Calculated properties

A Ga atom (with a share of the trapped electrons; neighbours O at 1.85, 1.91 and 1.93 Å; nearest metal In at 2.60 Å; 2.54 Å from the defect) at interstitial H (charge -1; as a hydroxyl; nearest metals Ga at 2.5 Å, In at 2.6 Å, In at 2.8 Å, In at 2.8 Å and In at 3.1 Å) in amorphous InGaZnO4 of low density (5.24 g/cm³) was studied in r²SCAN (remark: a learned potential made the glass; metals trap two of the electrons, and in HSE06 such forms are almost never as stable as charge +1), where its change in atomic-sphere s occupancy Δn_s (same atom, with the defect minus without) equals 0.08.